Computed values

## plutonium dodecaboride (PuB₁₂) (space group Fm-3m)
DFT (r2SCAN) results
formation enthalpy: -0.28 eV per atom

## Cu5 O8 Pb2 (space group Imm2)
DFT (r2SCAN) results
average volume per atom: 13.7 A^3/atom

## Ag3FeSc3RhO9 (space group Pmm2)
r2SCAN+U results
D_calc: 5.76 g cm⁻³
formation energy with respect to competing phases: 31 meV per atom

## Bi1 Hf1 K1 S4 (space group Cm)
r2SCAN+rVV10 results
D_calc: 4.63 g cm⁻³
formation energy with respect to competing phases: 18 meV per atom
E_coh: 4.51 eV per atom

## Co1 Li3 Ni2 O6 (space group C2/m)
r2SCAN+U results
remark: the magnetic order is undecided
largest atom-resolved magnetic moment: 1.43 Bohr magnetons
saturation magnetization: 0.00 T
Fermi-level spin polarization magnitude: 0.0 %
E(lowest non-FM order) − E(FM): -19 meV per magnetic atom

## Co1 Fe1 La2 O6 (space group C2/m)
r2SCAN+U results
D_calc: 6.82 g cm⁻³

## Cr1 Li2 O4 Sr1 (space group I-42m)
r2SCAN+U results
D_calc: 3.85 g cm⁻³
formation energy with respect to competing phases: -5 meV per atom

## Ca1 Mg2 Sb2 (space group P-3m1)
DFT (PBE) results
net spin moment: 0.00 Bohr magnetons per atom

## Ba2 Ir1 Nb1 O6 (space group Fm-3m)
DFT (r2SCAN) results
D_calc: 8.16 g cm⁻³
formation energy with respect to competing phases: 10 meV per atom
E_coh: 6.08 eV per atom

## Cr2 Cu1 F8 (space group P2₁/c)
r2SCAN+U results
D_calc: 3.81 g cm⁻³
formation energy with respect to competing phases: 25 meV per atom

## In4SbAs3 (space group Pmn21)
hybrid DFT (HSE06) results
calculated energy band gap: 0.38 eV

## K2V(BO3)2 (space group R-3m)
r2SCAN+rVV10 results
modulus of rigidity: 42 GPa
Young modulus: 111 GPa

## Cu2 O4 Tl1 V1 (space group P4₂/n)
DFT (r2SCAN) results
net spin moment: 0.00 Bohr magnetons per atom

## Ir2 V1 (space group Pnma)
DFT (r2SCAN) results
formation enthalpy: -0.49 eV per atom

## Cd3 Fe1 Sb2 Y3 (space group P-62m)
DFT (PBE) results
formation enthalpy: -0.51 eV per atom

## Br6 Cs1 Rb1 Sr2 (space group Immm)
DFT (r2SCAN) results
formation enthalpy: -2.27 eV per atom

## Y2ScIn3 (space group P-3m1)
DFT (PBE) results
net spin moment: 0.00 Bohr magnetons per atom

## Cu3 Li2 Zn1 (space group R-3m)
DFT (r2SCAN) results
D_calc: 5.42 g cm⁻³
E_coh: 2.82 eV per atom
DOS at EF: 0.29 per eV per atom

## Fe2 K1 P2 (space group I4/mmm)
r2SCAN+rVV10 results
largest atom-resolved magnetic moment: 2.41 Bohr magnetons
saturation magnetization: 0.00 T
Fermi-level spin polarization magnitude: 0.0 %
E(lowest non-FM order) − E(FM): -183 meV per magnetic atom

## Al1 Fe4 Li1 O8 (space group R3m)
DFT (r2SCAN) results
average volume per atom: 10.1 A^3/atom

## Ca1 O5 Si1 V1 (space group Cc)
r2SCAN+U results
D_calc: 3.66 g cm⁻³
formation energy with respect to competing phases: -16 meV per atom

## Cs1 O5 V2 (space group Pna2₁)
r2SCAN+U results
remark: the magnetic order is undecided
largest atom-resolved magnetic moment: 0.75 Bohr magnetons
saturation magnetization: 0.09 T

## Be4 Ti1 Zr1 (space group F-43m)
DFT (r2SCAN) results
largest atom-resolved magnetic moment: 1.14 Bohr magnetons
saturation magnetization: 0.38 T
Fermi-level spin polarization magnitude: 39 %
E(lowest non-FM order) − E(FM): 39 meV per magnetic atom

## K1 Mn3 O6 (space group P2₁/m)
DFT (r2SCAN) results
remark: the magnetic order is undecided
net spin moment: 0.40 Bohr magnetons per atom

## Ta4CrSiB2 (space group I4/mcm), no spin
DFT (PBE) results
D_calc: 12.92 g cm⁻³
E_coh: 7.41 eV per atom
DOS at EF: 0.25 per eV per atom

## Co1 Ir1 P1 (space group Pnma)
DFT (r2SCAN) results
remark: the magnetic order is undecided
largest atom-resolved magnetic moment: 1.41 Bohr magnetons
saturation magnetization: 0.39 T
Fermi-level spin polarization magnitude: 15 %
E(lowest non-FM order) − E(FM): 3 meV per magnetic atom

## B1 Re1 Si1 (space group I4mm)
DFT (r2SCAN) results
modulus of rigidity: 205.7 GPa
Young modulus: 498 GPa

## W3O8Cl2 (space group P6)
DFT (r2SCAN) results
average volume per atom: 23.5 A^3/atom

## Ag7 F1 Ni1 O1 (space group P-3m1)
DFT (r2SCAN) results
average volume per atom: 15.3 A^3/atom

## chromic arsenate (CrAsO₄) (space group I4₁md)
DFT (r2SCAN) results
largest atom-resolved magnetic moment: 2.31 Bohr magnetons
saturation magnetization: 0.00 T
E(lowest non-FM order) − E(FM): -20 meV per magnetic atom

## Li1 S2 Y1 (space group Pmmn)
r2SCANh results
calculated energy band gap: 3.09 eV

## As1 Bi1 Br5 Cl1 (space group P-1)
PBE+D3 results
calculated minimum vertical gap between the valence and conduction bands: 2.66 eV